Calculated properties

Q: What does r²SCAN+rVV10 give for the reaction C=C + H2O → C(OH)-CH of one molecule with one C=C bond in a-C:H (36 at.% H, C96H54) (at one 1.34 Å bond picked as typical, with the attacked C bonded to 1 H and 2 C, and the double bond's other C to 3 C at angles of 117° and 126° to the bond, at the transition state) (remark: the glass is a bond-switching model)?
A: The imaginary wavenumber with the rest of the glass held still is 142 cm-1, the distance from the attacked C to the double bond's other C is 1.42 Å, the distance from the attacked C to the molecule's O is 2.22 Å, the distance from the molecule's O to the transferred H is 1.71 Å and the distance from the double bond's other C to the transferred H is 1.16 Å.

Task: estimate the r²SCAN+rVV10 result for the reaction Al-O + H2O → Al-OH + H-O of one molecule with one Al-O bond in amorphous Al2SiO5 network (at one 1.81 Å bond picked as typical, with the attacked Al bonded to 4 O, and the leaving O to 3 Al at angles of 110° and 115° to the bond, at the transition state) (remark: a learned potential made the glass; other bonds change too; the attacked bond doesn't fully break).
Answer: imaginary wavenumber with the rest of the glass held still 26 cm-1, distance from the attacked Al to the leaving O 2.04 Å, distance from the attacked Al to the molecule's O 2.02 Å, distance from the molecule's O to the transferred H 1.42 Å and distance from the leaving O to the transferred H 1.08 Å

Q: What does r²SCAN+rVV10 give for the reaction Si-O + HF → Si-F + H-O of one molecule with one Si-O bond in amorphous Si4O5N2 network (at one 1.65 Å bond picked for a low product, with the attacked Si bonded to 2 O and 2 N, and the leaving O to 2 Si at an angle of 91° to the bond, at the transition state) (remark: a learned potential made the glass; the attacked bond doesn't fully break)?
A: The imaginary wavenumber with the rest of the glass held still is 164 cm-1, the distance from the attacked Si to the leaving O is 1.74 Å, the distance from the attacked Si to the molecule's F is 2.34 Å, the distance from the molecule's F to the transferred H is 1.04 Å and the distance from the leaving O to the transferred H is 1.30 Å.

Q: What does r²SCAN+rVV10 give for the reaction Hf-O + H2 → Hf-H + H-O of one molecule with one Hf-O bond in amorphous HfO2 (at one 2.35 Å bond picked for a low transition state, with the attacked Hf bonded to 6 O, and the leaving O to 3 Hf at angles of 101° and 139° to the bond, at the transition state) (remark: a learned potential made the glass)?
A: The imaginary wavenumber with the rest of the glass held still is 586 cm-1, the distance from the attacked Hf to the leaving O is 2.66 Å, the distance from the attacked Hf to the molecule's attacking H is 2.25 Å, the distance from the molecule's attacking H to the transferred H is 1.00 Å and the distance from the leaving O to the transferred H is 1.23 Å.

Task: estimate the r²SCAN+rVV10 result for the reaction Si-CH3 + HF → Si-F + CH4 of one molecule with one Si-CH3 bond in organosilica glass (SiCOH) with Si:CH3 = 3:1 (model composition Si30C10O55H30) (at one 1.83 Å bond picked as typical, with the attacked Si bonded to 3 O and 1 C, and the leaving C to 3 H and 1 Si at angles of 110°, 110° and 112° to the bond, at the transition state) (remark: the glass is a bond-switching model).
Answer: imaginary wavenumber with the rest of the glass held still 707 cm-1, distance from the attacked Si to the leaving C 2.07 Å, distance from the attacked Si to the molecule's F 1.96 Å, distance from the molecule's F to the transferred H 1.23 Å and distance from the leaving C to the transferred H 1.30 Å

Task: estimate the r²SCAN+rVV10 result for the reaction Si-O + NH3 → Si-NH2 + H-O of one molecule with one Si-O bond in amorphous Si2N2O network (at one 1.63 Å bond picked for a low transition state, with the attacked Si bonded to 3 O and 1 N, and the leaving O to 2 Si at an angle of 122° to the bond, at the transition state) (remark: a learned potential made the glass; the attacked bond doesn't fully break).
Answer: imaginary wavenumber with the rest of the glass held still 731 cm-1, distance from the attacked Si to the leaving O 1.92 Å, distance from the attacked Si to the molecule's N 1.81 Å, distance from the molecule's N to the transferred H 1.47 Å and distance from the leaving O to the transferred H 1.10 Å

Task: estimate the r²SCAN+rVV10 result for the reaction Si-H + NH3 → Si-NH2 + H2 of one molecule with one Si-H bond in Si46N32C26H28 model of a-SiCN:H at 21 at% H (at one 1.47 Å bond picked as typical, with the attacked Si bonded to 1 H, 2 N and 1 C, and the leaving H to 1 Si, at the transition state) (remark: the glass is a bond-switching model; other bonds change too; the highest of 2 saddles).
Answer: imaginary wavenumber with the rest of the glass held still 92 cm-1, distance from the attacked Si to the leaving H 1.51 Å, distance from the attacked Si to the molecule's N 1.89 Å, distance from the molecule's N to the transferred H 1.89 Å and distance from the leaving H to the transferred H 1.54 Å

Q: What does r²SCAN+rVV10 give for the reaction P=O + NH3 → P(NH2)-OH of one molecule with one P=O bond in phosphosilicate glass with one P to eight Si (modelled as Si32P4O74) (at one 1.45 Å bond picked as typical, with the attacked P bonded to 4 O, and the double bond's O to 1 P, at the transition state) (remark: the glass is a bond-switching model)?
A: The imaginary wavenumber with the rest of the glass held still is 1258 cm-1, the distance from the attacked P to the double bond's O is 1.56 Å, the distance from the attacked P to the molecule's N is 1.91 Å, the distance from the molecule's N to the transferred H is 1.32 Å and the distance from the double bond's O to the transferred H is 1.20 Å.